DFT results

formula; space group; system; method; remark; result
the reaction Ir(C2H4)2Cp(g) + 9/2 N2H4(g) → Ir(s) + 9 HCN(g) + 11 H2(g); -; -; ωB97M-V with measured sublimation enthalpies; this method missed its lab check; enthalpy change of the reaction at 298 K 6.73 eV
c-boron nitride; -; point defect Cr_B, 300 K, defect conc. 1E20/cm3, q = +1, 2 unpaired e⁻, relaxation-time approx., excl. free-carrier scattering; HSE06 (partly with r²SCAN force constants) + T-matrix and Boltzmann transport; "the same calculation in r2SCAN missed its lab check on dopants that give free carriers; the defect's scattering is probably a little low; leaves out scattering by the defect's spin or reorientation; from a small supercell, whose images affect the defect strongly"; "frequency up to which the spectral thermal conductivity integrates to 50% of κ_lat 11 THz; phonon mean free path at 50% cumulative thermal conductivity 110 nm"
wurtzite AlN; P63mc; Sb on Al's site, charge -2, no free-carrier scattering, 1e20 defects/cm³, averaged over directions; HSE06 (partly with r²SCAN force constants) + T-matrix and Boltzmann transport; "the same calculation in r2SCAN missed its lab check on dopants that give free carriers; the defect's scattering is probably a little low; from a small supercell, whose images affect the defect strongly"; lattice thermal conductivity at room temperature with defect scattering from force-constant changes only 110 W/(m·K)
polar orthorhombic (Pca21) HfO2 with Sc on 6.25% of the cation sites and compensating vacancies on 1.56% of the O sites; -; (111) film at -2% biaxial strain, one quasi-random Hf30Sc2O63 cell; r²SCAN+rVV10; not checked against measurements; "one third of the trace of the static dielectric tensor at fixed strain 19.8; static dielectric constant normal to the film at fixed strain 20.7; direction-averaged optical permittivity 4.71; ε11^S (static, a = long axis) 17.6; clamped static relative permittivity along b 20.7; εcc(0) at fixed strain, c being the polar axis 20.9"
Br loss from SiBrCl3* to give SiCl3* and Br* on the Si-terminated (210) facet of TiSi (axis convention b < c < a); -; -; harmonic transition-state theory on RPBE//rev-vdW-DF2; the reactant is unbound in this method, so this means little; "200 °C forward rate constant, log10(k/s⁻¹) 7.6; 300 °C forward rate constant, log10(k/s⁻¹) 8.4; 400 °C forward rate constant, log10(k/s⁻¹) 9.0"
tetragonal polymorph of ZrO2 (P42/nmc) with 6.25% of its cation sites taken by Sc and 6.25% by Nb; -; no applied stress, one SQS realization with cell contents Zr28Sc2Nb2O64; r²SCAN+rVV10; -; "ECN(O) 3.2; mean bond length of oxygen atoms 2.136 Å"
amorphous InGaZnO4 (cooled at 3 K/ps); -; "Ga atom (neighbours O at 1.82, 1.84 and 1.96 Å; H at 1.72 and 1.76 Å; nearest metal Zn at 2.89 Å; 1.66 Å from the defect) at an O vacancy holding two H (charge 0; as two H on metals; the missing O was bonded to 2 In, 1 Ga and 1 Zn; nearest metals Ga at 1.7 Å, Zn at 2.0 Å, In at 2.2 Å, In at 2.6 Å and Zn at 3.3 Å)"; LAK on r²SCAN geometries; "such values missed their lab check; a learned potential made the glass"; "quadrupole interaction constant C_Q of the ⁷¹Ga nucleus -12.1 MHz; quadrupolar asymmetry parameter ηQ 0.86"
α-quartz SiO2; P3221; Ga on Si's site next to interstitial H, charge +1, spin 1/2, about C1 symmetry, nucleus: O with 1 Si at 1.70 Å and 1 Ga at 1.91 Å, with the most spin; HSE06; HSE06, which gave the structure, may spread the hole too far; "¹⁷O principal hyperfine coupling constant (smallest in magnitude) 70.7 MHz; intermediate-magnitude principal value of the ¹⁷O hyperfine tensor 72.1 MHz; largest-magnitude principal value of the ¹⁷O hyperfine tensor -293 MHz; core contribution to the ¹⁷O Fermi contact term 102 MHz"